Relaxed structures from a DFT study of the reaction SiHCl* → SiCl* + H* (decomposition of an adsorbed fragment; the group's H moves to a surface Ge atom that is bonded to its site) bridging neighbouring atoms of two dimers in one row (Si and Si) on otherwise clean Si0.5Ge0.5(001)-2×1, strained to the lattice of Si (−2.0%)

They can include metastable forms and reference structures, such as a clean host or a free molecule. Learned potentials proposed many of the starting structures, and made any amorphous part.

A slab (ClGe56H33Si57), relaxed in r2SCAN+rVV10 with the first 64 atoms held:
147
Lattice="15.3748 0 0 0 15.3748 0 0 0 25" pbc="T T F"
H 1.922 0.803 6.033
H 5.766 0.766 6
H 9.609 0.803 6.033
H 13.453 0.766 6
H 1.922 3.04 6.033
H 9.609 3.04 6.033
H 5.766 3.078 6
H 13.453 3.078 6
H 1.922 4.647 6.033
H 5.766 4.647 6.033
H 9.609 4.61 6
H 13.453 4.61 6
H 1.922 6.884 6.033
H 5.766 6.884 6.033
H 9.609 6.921 6
H 13.453 6.921 6
H 1.922 8.453 6
H 5.766 8.453 6
H 9.609 8.453 6
H 13.453 8.491 6.033
H 13.453 10.728 6.033
H 1.922 10.765 6
H 5.766 10.765 6
H 9.609 10.765 6
H 1.922 12.335 6.033
H 5.766 12.335 6.033
H 9.609 12.297 6
H 13.453 12.335 6.033
H 1.922 14.571 6.033
H 5.766 14.571 6.033
H 9.609 14.609 6
H 13.453 14.571 6.033
Si 1.922 1.922 7.018
Ge 5.766 1.922 7.018
Si 9.609 1.922 7.018
Ge 13.453 1.922 7.018
Si 1.922 5.766 7.018
Si 5.766 5.766 7.018
Ge 9.609 5.766 7.018
Ge 13.453 5.766 7.018
Ge 1.922 9.609 7.018
Ge 5.766 9.609 7.018
Ge 9.609 9.609 7.018
Si 13.453 9.609 7.018
Si 1.922 13.453 7.018
Si 5.766 13.453 7.018
Ge 9.609 13.453 7.018
Si 13.453 13.453 7.018
Si 0 1.922 8.424
Ge 3.844 1.922 8.424
Si 7.687 1.922 8.424
Ge 11.531 1.922 8.424
Ge 0 5.766 8.424
Si 3.844 5.766 8.424
Ge 7.687 5.766 8.424
Ge 11.531 5.766 8.424
Ge 0 9.609 8.424
Si 3.844 9.609 8.424
Si 7.687 9.609 8.424
Si 11.531 9.609 8.424
Ge 0 13.453 8.424
Ge 3.844 13.453 8.424
Si 7.687 13.453 8.424
Si 11.531 13.453 8.424
Si 15.34 0.024 9.814
Ge 15.278 3.814 9.846
Si 3.862 3.874 9.804
Si 0.022 7.689 9.82
Ge 3.877 7.684 9.812
Ge 7.703 7.709 9.84
Ge 11.605 7.706 9.832
Ge 3.838 11.507 9.834
Si 7.654 11.533 9.759
Si 11.552 11.543 9.753
Si 15.358 11.534 9.808
Si 7.7 15.373 9.792
Ge 7.632 3.821 9.855
Si 11.538 3.848 9.851
Ge 11.56 15.335 9.883
Ge 3.876 15.372 9.876
Si 9.601 11.559 11.011
Si 1.886 0.027 11.127
Ge 1.919 3.811 11.14
Si 1.929 7.718 11.133
Si 9.668 7.677 11.136
Si 1.874 11.51 11.138
Ge 9.599 3.832 11.23
Ge 13.447 11.546 11.241
Si 9.572 15.328 11.194
Si 13.376 3.822 11.319
Ge 5.784 7.69 11.336
Ge 13.538 7.706 11.32
Ge 5.784 11.537 11.291
Ge 5.845 15.371 11.331
Si 13.497 15.357 11.316
Ge 5.707 3.871 11.363
Si 9.667 9.651 12.297
Si 1.928 1.885 12.508
Ge 1.902 5.79 12.518
Si 1.914 9.614 12.48
Si 9.576 13.366 12.49
Ge 1.903 13.467 12.49
Si 9.596 1.858 12.551
Ge 9.563 5.834 12.634
Si 13.432 1.901 12.699
Si 13.501 9.652 12.733
Si 13.477 13.441 12.735
Ge 5.725 1.919 12.839
Ge 13.466 5.742 12.799
Ge 5.76 9.626 12.802
Ge 5.786 13.434 12.842
Ge 5.804 5.807 12.896
Si 7.931 9.65 13.788
Ge 11.42 9.785 13.885
Ge 0.049 2.031 14.025
Si 3.689 9.512 14.049
Si 0.103 9.712 14.006
Ge 11.428 13.276 13.984
Si 3.673 1.786 14.08
Ge 11.462 1.795 14.073
Si 0.092 5.625 14.12
Si 0.053 13.26 14.057
Si 7.837 13.308 14.123
Si 3.726 13.615 14.094
Ge 7.789 2.03 14.18
Ge 3.735 5.95 14.181
Ge 11.47 6.047 14.196
Ge 7.801 5.877 14.355
Si 0.934 7.682 14.782
Ge 2.802 3.847 14.916
Si 10.54 3.915 14.865
Ge 2.824 11.564 14.86
Ge 0.911 15.306 14.903
Si 8.763 15.334 14.886
Si 8.546 11.334 15.313
Si 8.473 8.029 15.394
Si 0.522 11.477 15.549
Si 0.503 3.827 15.609
Si 3.117 7.799 15.591
Ge 3.286 0.008 15.725
Ge 11.029 15.227 15.725
Ge 8.336 3.875 15.83
Ge 10.94 8.018 15.839
Ge 10.992 11.447 15.805
Si 7.681 9.755 16.884
Cl 5.616 9.879 17.104
H 8.211 9.775 18.276

A slab (ClGe56H33Si57), relaxed in r2SCAN+rVV10 with the first 64 atoms held:
147
Lattice="15.3748 0 0 0 15.3748 0 0 0 25" pbc="T T F"
H 1.922 0.803 6.033
H 5.766 0.766 6
H 9.609 0.803 6.033
H 13.453 0.766 6
H 1.922 3.04 6.033
H 9.609 3.04 6.033
H 5.766 3.078 6
H 13.453 3.078 6
H 1.922 4.647 6.033
H 5.766 4.647 6.033
H 9.609 4.61 6
H 13.453 4.61 6
H 1.922 6.884 6.033
H 5.766 6.884 6.033
H 9.609 6.921 6
H 13.453 6.921 6
H 1.922 8.453 6
H 5.766 8.453 6
H 9.609 8.453 6
H 13.453 8.491 6.033
H 13.453 10.728 6.033
H 1.922 10.765 6
H 5.766 10.765 6
H 9.609 10.765 6
H 1.922 12.335 6.033
H 5.766 12.335 6.033
H 9.609 12.297 6
H 13.453 12.335 6.033
H 1.922 14.571 6.033
H 5.766 14.571 6.033
H 9.609 14.609 6
H 13.453 14.571 6.033
Si 1.922 1.922 7.018
Ge 5.766 1.922 7.018
Si 9.609 1.922 7.018
Ge 13.453 1.922 7.018
Si 1.922 5.766 7.018
Si 5.766 5.766 7.018
Ge 9.609 5.766 7.018
Ge 13.453 5.766 7.018
Ge 1.922 9.609 7.018
Ge 5.766 9.609 7.018
Ge 9.609 9.609 7.018
Si 13.453 9.609 7.018
Si 1.922 13.453 7.018
Si 5.766 13.453 7.018
Ge 9.609 13.453 7.018
Si 13.453 13.453 7.018
Si 0 1.922 8.424
Ge 3.844 1.922 8.424
Si 7.687 1.922 8.424
Ge 11.531 1.922 8.424
Ge 0 5.766 8.424
Si 3.844 5.766 8.424
Ge 7.687 5.766 8.424
Ge 11.531 5.766 8.424
Ge 0 9.609 8.424
Si 3.844 9.609 8.424
Si 7.687 9.609 8.424
Si 11.531 9.609 8.424
Ge 0 13.453 8.424
Ge 3.844 13.453 8.424
Si 7.687 13.453 8.424
Si 11.531 13.453 8.424
Si 15.309 0.026 9.818
Ge 7.682 3.819 9.848
Ge 15.325 3.82 9.85
Si 3.901 3.872 9.798
Ge 3.825 7.684 9.815
Ge 7.654 7.712 9.832
Ge 11.562 7.704 9.827
Si 15.358 7.687 9.819
Si 0.01 11.533 9.808
Ge 3.881 11.508 9.833
Si 7.689 11.532 9.756
Si 11.578 11.541 9.758
Si 7.668 15.37 9.803
Si 11.584 3.852 9.853
Ge 11.522 15.335 9.878
Ge 3.839 15.368 9.884
Si 9.633 11.563 11.02
Si 1.844 0.028 11.146
Ge 1.978 3.817 11.146
Si 1.874 7.717 11.147
Si 9.611 7.688 11.116
Si 1.915 11.512 11.124
Ge 9.654 3.84 11.229
Ge 13.482 11.551 11.248
Si 9.538 15.311 11.204
Si 13.445 0.002 11.306
Ge 5.762 3.855 11.339
Si 13.432 3.853 11.322
Ge 5.73 7.694 11.329
Ge 13.488 7.709 11.308
Ge 5.835 11.531 11.292
Ge 5.8 15.342 11.348
Si 9.669 9.647 12.295
Si 1.919 1.896 12.521
Si 9.583 1.852 12.539
Ge 1.92 5.788 12.541
Si 1.921 9.629 12.475
Si 9.528 13.353 12.517
Ge 1.89 13.451 12.497
Ge 9.634 5.848 12.609
Si 13.442 1.929 12.686
Si 13.497 9.646 12.728
Si 13.473 13.463 12.715
Ge 5.712 1.916 12.824
Ge 13.464 5.769 12.824
Ge 5.765 9.618 12.802
Ge 5.779 5.792 12.855
Ge 5.813 13.406 12.878
Si 7.938 9.624 13.788
Ge 11.422 9.704 13.888
Ge 0.041 1.885 14.039
Ge 11.469 2.093 14.048
Si 0.104 9.555 13.994
Si 3.693 9.712 14.045
Ge 11.44 13.17 13.972
Ge 7.778 1.756 14.138
Si 3.677 2 14.087
Si 0.095 5.939 14.129
Si 3.726 13.272 14.084
Si 0.024 13.586 14.071
Ge 3.759 5.648 14.223
Ge 11.451 6.005 14.206
Si 7.847 13.316 14.207
Ge 7.788 5.96 14.278
Si 0.951 3.914 14.848
Si 2.808 7.714 14.831
Si 0.93 11.582 14.763
Ge 2.844 15.31 14.885
Ge 10.524 15.313 14.856
Ge 8.773 3.838 15.003
Si 8.473 11.295 15.344
Si 8.593 8.011 15.375
Si 0.578 7.789 15.531
Si 11.062 3.926 15.624
Si 8.277 15.239 15.587
Ge 0.461 0.012 15.689
Ge 3.186 11.493 15.663
Ge 3.207 3.752 15.754
Ge 11.04 7.959 15.825
Ge 10.947 11.38 15.802
Si 7.711 9.627 16.899
Cl 5.653 9.445 17.14
H 8.251 9.673 18.286

A slab (ClGe56H35Si57), relaxed in r2SCAN+rVV10 with the first 64 atoms held:
149
Lattice="15.3748 0 0 0 15.3748 0 0 0 25" pbc="T T F"
H 1.922 0.803 6.033
H 5.766 0.766 6
H 9.609 0.803 6.033
H 13.453 0.766 6
H 1.922 3.04 6.033
H 9.609 3.04 6.033
H 5.766 3.078 6
H 13.453 3.078 6
H 1.922 4.647 6.033
H 5.766 4.647 6.033
H 9.609 4.61 6
H 13.453 4.61 6
H 1.922 6.884 6.033
H 5.766 6.884 6.033
H 9.609 6.921 6
H 13.453 6.921 6
H 1.922 8.453 6
H 5.766 8.453 6
H 9.609 8.453 6
H 13.453 8.491 6.033
H 13.453 10.728 6.033
H 1.922 10.765 6
H 5.766 10.765 6
H 9.609 10.765 6
H 1.922 12.335 6.033
H 5.766 12.335 6.033
H 9.609 12.297 6
H 13.453 12.335 6.033
H 1.922 14.571 6.033
H 5.766 14.571 6.033
H 9.609 14.609 6
H 13.453 14.571 6.033
Si 1.922 1.922 7.018
Ge 5.766 1.922 7.018
Si 9.609 1.922 7.018
Ge 13.453 1.922 7.018
Si 1.922 5.766 7.018
Si 5.766 5.766 7.018
Ge 9.609 5.766 7.018
Ge 13.453 5.766 7.018
Ge 1.922 9.609 7.018
Ge 5.766 9.609 7.018
Ge 9.609 9.609 7.018
Si 13.453 9.609 7.018
Si 1.922 13.453 7.018
Si 5.766 13.453 7.018
Ge 9.609 13.453 7.018
Si 13.453 13.453 7.018
Si 0 1.922 8.424
Ge 3.844 1.922 8.424
Si 7.687 1.922 8.424
Ge 11.531 1.922 8.424
Ge 0 5.766 8.424
Si 3.844 5.766 8.424
Ge 7.687 5.766 8.424
Ge 11.531 5.766 8.424
Ge 0 9.609 8.424
Si 3.844 9.609 8.424
Si 7.687 9.609 8.424
Si 11.531 9.609 8.424
Ge 0 13.453 8.424
Ge 3.844 13.453 8.424
Si 7.687 13.453 8.424
Si 11.531 13.453 8.424
Si 15.313 0.03 9.813
Ge 7.672 3.817 9.841
Ge 15.322 3.815 9.847
Si 3.896 3.872 9.797
Si 11.581 3.853 9.848
Ge 3.827 7.682 9.812
Ge 7.662 7.711 9.84
Ge 11.559 7.703 9.827
Si 15.356 7.682 9.82
Si 0.004 11.536 9.811
Ge 3.879 11.51 9.83
Si 7.697 11.531 9.766
Si 11.574 11.543 9.76
Si 7.665 15.373 9.799
Ge 11.524 15.338 9.873
Ge 3.838 15.37 9.881
Si 9.64 11.559 11.046
Si 1.844 0.03 11.145
Ge 1.973 3.815 11.144
Si 1.876 7.716 11.143
Si 9.616 7.687 11.138
Si 1.914 11.513 11.121
Ge 9.642 3.825 11.211
Si 9.537 15.329 11.192
Si 13.455 0.013 11.296
Ge 5.755 3.848 11.337
Si 13.432 3.833 11.318
Ge 5.729 7.689 11.327
Ge 13.487 7.696 11.308
Ge 5.831 11.542 11.287
Ge 13.477 11.555 11.256
Ge 5.794 15.353 11.341
Si 9.7 9.641 12.327
Si 1.917 1.896 12.522
Si 9.584 1.862 12.539
Ge 1.912 5.787 12.538
Si 1.933 9.628 12.468
Si 9.518 13.383 12.503
Ge 1.892 13.452 12.495
Ge 9.605 5.819 12.6
Si 13.43 1.921 12.695
Si 13.539 9.639 12.695
Si 13.491 13.486 12.696
Ge 5.713 1.916 12.826
Ge 13.472 5.745 12.802
Ge 5.759 5.781 12.845
Ge 5.751 9.623 12.772
Ge 5.802 13.422 12.86
Si 7.919 9.639 13.765
Ge 11.499 9.611 13.898
Ge 11.445 13.412 13.946
Ge 0.036 1.881 14.038
Si 0.122 9.553 13.986
Si 3.698 9.712 14.043
Ge 7.78 1.776 14.138
Si 3.676 1.999 14.087
Ge 11.46 2.057 14.076
Si 0.089 5.929 14.127
Si 3.727 13.279 14.08
Si 0.029 13.591 14.073
Ge 3.748 5.642 14.223
Ge 11.441 5.693 14.176
Si 7.833 13.43 14.182
Ge 7.751 5.912 14.286
Si 0.95 3.907 14.85
Si 2.808 7.711 14.824
Si 0.936 11.584 14.757
Ge 10.494 0.017 14.917
Ge 2.842 15.312 14.887
Ge 8.76 3.827 15.036
Ge 10.895 7.761 15.318
Si 8.473 7.991 15.325
Si 8.388 11.363 15.271
Ge 10.821 11.476 15.266
Si 0.577 7.785 15.524
Si 8.223 15.28 15.636
Ge 0.461 0.015 15.692
Si 11.063 3.833 15.668
Ge 3.193 11.495 15.658
Ge 3.205 3.747 15.756
H 11.472 7.93 16.732
H 11.458 11.478 16.664
Si 7.812 9.675 16.89
Cl 5.768 9.563 17.225
H 8.438 9.717 18.241

A slab (ClGe56H33Si57), relaxed in r2SCAN+rVV10 with the first 64 atoms held:
147
Lattice="15.3748 0 0 0 15.3748 0 0 0 25" pbc="T T F"
H 1.922 0.803 6.033
H 5.766 0.766 6
H 9.609 0.803 6.033
H 13.453 0.766 6
H 1.922 3.04 6.033
H 9.609 3.04 6.033
H 5.766 3.078 6
H 13.453 3.078 6
H 1.922 4.647 6.033
H 5.766 4.647 6.033
H 9.609 4.61 6
H 13.453 4.61 6
H 1.922 6.884 6.033
H 5.766 6.884 6.033
H 9.609 6.921 6
H 13.453 6.921 6
H 1.922 8.453 6
H 5.766 8.453 6
H 9.609 8.453 6
H 13.453 8.491 6.033
H 13.453 10.728 6.033
H 1.922 10.765 6
H 5.766 10.765 6
H 9.609 10.765 6
H 1.922 12.335 6.033
H 5.766 12.335 6.033
H 9.609 12.297 6
H 13.453 12.335 6.033
H 1.922 14.571 6.033
H 5.766 14.571 6.033
H 9.609 14.609 6
H 13.453 14.571 6.033
Si 1.922 1.922 7.018
Ge 5.766 1.922 7.018
Si 9.609 1.922 7.018
Ge 13.453 1.922 7.018
Si 1.922 5.766 7.018
Si 5.766 5.766 7.018
Ge 9.609 5.766 7.018
Ge 13.453 5.766 7.018
Ge 1.922 9.609 7.018
Ge 5.766 9.609 7.018
Ge 9.609 9.609 7.018
Si 13.453 9.609 7.018
Si 1.922 13.453 7.018
Si 5.766 13.453 7.018
Ge 9.609 13.453 7.018
Si 13.453 13.453 7.018
Si 0 1.922 8.424
Ge 3.844 1.922 8.424
Si 7.687 1.922 8.424
Ge 11.531 1.922 8.424
Ge 0 5.766 8.424
Si 3.844 5.766 8.424
Ge 7.687 5.766 8.424
Ge 11.531 5.766 8.424
Ge 0 9.609 8.424
Si 3.844 9.609 8.424
Si 7.687 9.609 8.424
Si 11.531 9.609 8.424
Ge 0 13.453 8.424
Ge 3.844 13.453 8.424
Si 7.687 13.453 8.424
Si 11.531 13.453 8.424
Si 15.314 0.029 9.811
Ge 7.669 3.819 9.841
Ge 15.324 3.814 9.845
Si 3.895 3.871 9.795
Si 11.581 3.854 9.848
Ge 3.826 7.681 9.81
Ge 7.664 7.712 9.846
Ge 11.558 7.704 9.829
Si 15.357 7.682 9.819
Si 0.004 11.535 9.81
Ge 3.879 11.51 9.829
Si 7.699 11.531 9.77
Si 11.574 11.543 9.762
Si 7.663 15.372 9.797
Ge 11.523 15.338 9.873
Ge 3.837 15.37 9.88
Si 1.844 0.029 11.144
Ge 1.973 3.813 11.144
Si 1.876 7.715 11.142
Si 1.914 11.512 11.12
Si 9.644 11.566 11.055
Ge 9.641 3.83 11.211
Si 9.622 7.696 11.151
Si 9.535 15.33 11.189
Si 13.456 0.011 11.291
Ge 5.751 3.847 11.335
Si 13.434 3.827 11.314
Ge 5.726 7.685 11.326
Ge 13.488 7.693 11.307
Ge 5.829 11.544 11.286
Ge 13.478 11.553 11.255
Ge 5.792 15.353 11.339
Si 9.688 9.654 12.344
Si 1.916 1.895 12.523
Si 9.58 1.865 12.531
Ge 1.911 5.787 12.535
Si 1.93 9.627 12.468
Si 9.51 13.387 12.515
Ge 1.891 13.45 12.493
Ge 9.592 5.83 12.615
Si 13.431 1.917 12.691
Si 13.539 9.636 12.693
Si 13.495 13.485 12.69
Ge 5.711 1.915 12.824
Ge 13.479 5.737 12.796
Ge 5.755 5.777 12.845
Ge 5.737 9.621 12.767
Ge 5.799 13.425 12.86
Si 7.893 9.643 13.767
Ge 11.513 9.586 13.915
Ge 11.456 13.393 13.945
Ge 0.035 1.877 14.038
Si 0.12 9.548 13.985
Si 3.692 9.712 14.044
Ge 7.778 1.773 14.132
Si 3.676 1.999 14.087
Ge 11.456 2.035 14.061
Si 0.091 5.924 14.125
Si 3.724 13.279 14.078
Si 0.029 13.588 14.071
Ge 3.745 5.642 14.222
Ge 11.456 5.658 14.175
Si 7.824 13.432 14.189
Ge 7.735 5.917 14.301
Si 0.949 3.902 14.85
Si 2.804 7.711 14.825
Si 0.932 11.58 14.757
Ge 2.841 15.312 14.887
Ge 10.498 15.37 14.904
Ge 8.753 3.827 15.028
Ge 10.898 7.728 15.322
Si 8.467 7.996 15.321
Si 8.362 11.363 15.268
Ge 10.82 11.466 15.279
Si 0.573 7.781 15.524
Si 8.227 15.283 15.639
Ge 0.459 0.011 15.691
Si 11.057 3.803 15.656
Ge 3.189 11.496 15.658
Ge 3.204 3.747 15.756
Si 7.8 9.676 16.891
Cl 5.757 9.546 17.231
H 8.428 9.72 18.241

A slab (ClGe56H35Si57), relaxed in r2SCAN+rVV10 with the first 64 atoms held:
149
Lattice="15.3748 0 0 0 15.3748 0 0 0 25" pbc="T T F"
H 1.922 0.803 6.033
H 5.766 0.766 6
H 9.609 0.803 6.033
H 13.453 0.766 6
H 1.922 3.04 6.033
H 9.609 3.04 6.033
H 5.766 3.078 6
H 13.453 3.078 6
H 1.922 4.647 6.033
H 5.766 4.647 6.033
H 9.609 4.61 6
H 13.453 4.61 6
H 1.922 6.884 6.033
H 5.766 6.884 6.033
H 9.609 6.921 6
H 13.453 6.921 6
H 1.922 8.453 6
H 5.766 8.453 6
H 9.609 8.453 6
H 13.453 8.491 6.033
H 13.453 10.728 6.033
H 1.922 10.765 6
H 5.766 10.765 6
H 9.609 10.765 6
H 1.922 12.335 6.033
H 5.766 12.335 6.033
H 9.609 12.297 6
H 13.453 12.335 6.033
H 1.922 14.571 6.033
H 5.766 14.571 6.033
H 9.609 14.609 6
H 13.453 14.571 6.033
Si 1.922 1.922 7.018
Ge 5.766 1.922 7.018
Si 9.609 1.922 7.018
Ge 13.453 1.922 7.018
Si 1.922 5.766 7.018
Si 5.766 5.766 7.018
Ge 9.609 5.766 7.018
Ge 13.453 5.766 7.018
Ge 1.922 9.609 7.018
Ge 5.766 9.609 7.018
Ge 9.609 9.609 7.018
Si 13.453 9.609 7.018
Si 1.922 13.453 7.018
Si 5.766 13.453 7.018
Ge 9.609 13.453 7.018
Si 13.453 13.453 7.018
Si 0 1.922 8.424
Ge 3.844 1.922 8.424
Si 7.687 1.922 8.424
Ge 11.531 1.922 8.424
Ge 0 5.766 8.424
Si 3.844 5.766 8.424
Ge 7.687 5.766 8.424
Ge 11.531 5.766 8.424
Ge 0 9.609 8.424
Si 3.844 9.609 8.424
Si 7.687 9.609 8.424
Si 11.531 9.609 8.424
Ge 0 13.453 8.424
Ge 3.844 13.453 8.424
Si 7.687 13.453 8.424
Si 11.531 13.453 8.424
Si 15.315 0.029 9.814
Ge 7.673 3.817 9.841
Ge 15.319 3.816 9.848
Si 3.894 3.871 9.795
Si 11.582 3.853 9.848
Ge 3.825 7.682 9.811
Ge 7.664 7.711 9.84
Ge 11.559 7.705 9.829
Si 15.354 7.682 9.821
Si 0.001 11.535 9.812
Ge 3.878 11.51 9.827
Si 7.699 11.53 9.765
Si 11.574 11.543 9.762
Si 7.666 15.373 9.798
Ge 11.529 15.339 9.873
Ge 3.837 15.37 9.88
Si 9.641 11.557 11.049
Si 1.845 0.027 11.148
Ge 1.972 3.812 11.143
Si 1.874 7.713 11.144
Si 9.617 7.69 11.141
Si 1.913 11.511 11.12
Ge 9.643 3.827 11.21
Si 9.541 15.333 11.188
Si 13.458 0.011 11.3
Ge 5.753 3.846 11.332
Si 13.429 3.835 11.322
Ge 5.729 7.686 11.321
Ge 13.487 7.698 11.314
Ge 5.83 11.544 11.28
Ge 13.476 11.554 11.261
Ge 5.794 15.356 11.336
Si 9.708 9.642 12.337
Si 1.916 1.894 12.523
Si 9.584 1.865 12.538
Ge 1.908 5.784 12.537
Si 1.932 9.626 12.467
Ge 1.897 13.446 12.497
Si 9.524 13.389 12.495
Ge 9.605 5.82 12.598
Si 13.429 1.922 12.697
Si 13.537 9.64 12.706
Si 13.496 13.483 12.703
Ge 5.713 1.916 12.823
Ge 13.463 5.748 12.809
Ge 5.755 5.777 12.837
Ge 5.752 9.623 12.759
Ge 5.802 13.426 12.849
Si 7.912 9.645 13.759
Ge 11.496 9.613 13.918
Ge 11.445 13.415 13.946
Ge 0.036 1.878 14.039
Si 0.127 9.555 13.992
Si 3.704 9.702 14.034
Ge 7.78 1.782 14.135
Si 3.677 1.993 14.085
Ge 11.459 2.063 14.078
Si 0.086 5.925 14.128
Si 3.736 13.273 14.08
Si 0.039 13.58 14.081
Ge 3.748 5.633 14.219
Ge 11.43 5.706 14.187
Si 7.834 13.442 14.163
Ge 7.743 5.917 14.272
Si 0.949 3.903 14.85
Si 2.81 7.702 14.818
Si 0.957 11.577 14.778
Ge 10.495 0.022 14.915
Ge 2.844 15.305 14.887
Ge 8.753 3.835 15.034
Si 8.39 11.388 15.25
Ge 10.867 7.767 15.34
Si 8.445 7.989 15.327
Ge 10.816 11.486 15.274
Si 0.583 7.781 15.521
Si 8.22 15.284 15.628
Ge 0.464 0.011 15.694
Si 11.056 3.838 15.671
Ge 3.229 11.483 15.663
Ge 3.204 3.741 15.756
H 6.1 9.68 16.62
Si 7.587 9.707 16.744
H 11.444 11.496 16.674
H 11.438 7.928 16.756
Cl 8.037 9.75 18.758

A slab (ClGe56H33Si57), relaxed in r2SCAN+rVV10 with the first 64 atoms held:
147
Lattice="15.3748 0 0 0 15.3748 0 0 0 25" pbc="T T F"
H 1.922 0.803 6.033
H 5.766 0.766 6
H 9.609 0.803 6.033
H 13.453 0.766 6
H 1.922 3.04 6.033
H 9.609 3.04 6.033
H 5.766 3.078 6
H 13.453 3.078 6
H 1.922 4.647 6.033
H 5.766 4.647 6.033
H 9.609 4.61 6
H 13.453 4.61 6
H 1.922 6.884 6.033
H 5.766 6.884 6.033
H 9.609 6.921 6
H 13.453 6.921 6
H 1.922 8.453 6
H 5.766 8.453 6
H 9.609 8.453 6
H 13.453 8.491 6.033
H 13.453 10.728 6.033
H 1.922 10.765 6
H 5.766 10.765 6
H 9.609 10.765 6
H 1.922 12.335 6.033
H 5.766 12.335 6.033
H 9.609 12.297 6
H 13.453 12.335 6.033
H 1.922 14.571 6.033
H 5.766 14.571 6.033
H 9.609 14.609 6
H 13.453 14.571 6.033
Si 1.922 1.922 7.018
Ge 5.766 1.922 7.018
Si 9.609 1.922 7.018
Ge 13.453 1.922 7.018
Si 1.922 5.766 7.018
Si 5.766 5.766 7.018
Ge 9.609 5.766 7.018
Ge 13.453 5.766 7.018
Ge 1.922 9.609 7.018
Ge 5.766 9.609 7.018
Ge 9.609 9.609 7.018
Si 13.453 9.609 7.018
Si 1.922 13.453 7.018
Si 5.766 13.453 7.018
Ge 9.609 13.453 7.018
Si 13.453 13.453 7.018
Si 0 1.922 8.424
Ge 3.844 1.922 8.424
Si 7.687 1.922 8.424
Ge 11.531 1.922 8.424
Ge 0 5.766 8.424
Si 3.844 5.766 8.424
Ge 7.687 5.766 8.424
Ge 11.531 5.766 8.424
Ge 0 9.609 8.424
Si 3.844 9.609 8.424
Si 7.687 9.609 8.424
Si 11.531 9.609 8.424
Ge 0 13.453 8.424
Ge 3.844 13.453 8.424
Si 7.687 13.453 8.424
Si 11.531 13.453 8.424
Si 15.318 0.03 9.812
Ge 7.671 3.817 9.84
Ge 15.321 3.816 9.847
Si 3.893 3.87 9.794
Si 11.582 3.852 9.847
Ge 3.821 7.681 9.808
Ge 7.667 7.713 9.843
Ge 11.556 7.706 9.831
Si 15.352 7.683 9.821
Si 0.001 11.534 9.813
Ge 3.876 11.51 9.827
Si 7.701 11.53 9.77
Si 11.573 11.543 9.764
Si 7.668 15.372 9.798
Ge 11.528 15.338 9.874
Ge 3.837 15.37 9.879
Si 1.846 0.026 11.147
Ge 1.971 3.812 11.143
Si 1.872 7.713 11.143
Si 1.913 11.51 11.12
Si 9.644 11.558 11.059
Ge 9.642 3.828 11.207
Si 9.62 7.698 11.153
Si 9.542 15.331 11.192
Si 13.462 0.016 11.294
Ge 5.75 3.842 11.329
Si 13.431 3.835 11.318
Ge 5.725 7.68 11.314
Ge 13.484 7.697 11.315
Ge 5.828 11.543 11.279
Ge 13.475 11.552 11.262
Ge 5.793 15.356 11.334
Si 9.699 9.652 12.361
Si 1.917 1.894 12.522
Si 9.584 1.867 12.536
Ge 1.907 5.784 12.537
Si 1.929 9.625 12.467
Ge 1.899 13.446 12.496
Si 9.517 13.386 12.509
Ge 9.605 5.819 12.597
Si 13.431 1.923 12.694
Ge 5.74 9.615 12.749
Si 13.531 9.638 12.71
Si 13.506 13.489 12.692
Ge 5.713 1.914 12.822
Ge 13.465 5.744 12.806
Ge 5.749 5.773 12.831
Ge 5.798 13.426 12.847
Si 7.887 9.643 13.765
Ge 11.465 13.41 13.942
Ge 0.036 1.877 14.038
Si 0.124 9.552 13.993
Ge 11.502 9.623 13.953
Si 3.701 9.698 14.035
Ge 7.779 1.777 14.134
Si 3.677 1.991 14.085
Ge 11.461 2.064 14.072
Si 0.085 5.923 14.127
Si 3.735 13.27 14.081
Si 0.042 13.58 14.078
Ge 3.746 5.63 14.219
Ge 11.434 5.695 14.184
Si 7.821 13.448 14.17
Ge 7.737 5.908 14.264
Si 0.949 3.902 14.849
Si 2.805 7.699 14.817
Si 0.954 11.575 14.779
Ge 10.502 0.017 14.893
Ge 2.846 15.303 14.888
Ge 8.752 3.83 15.031
Si 8.344 11.387 15.249
Ge 10.869 7.751 15.341
Si 8.436 7.983 15.311
Ge 10.818 11.509 15.319
Si 0.579 7.779 15.523
Si 8.231 15.285 15.634
Ge 0.465 0.01 15.692
Si 11.055 3.832 15.671
Ge 3.228 11.479 15.663
Ge 3.205 3.739 15.756
Si 7.568 9.694 16.695
H 11.415 7.896 16.768
Cl 7.916 9.738 18.736
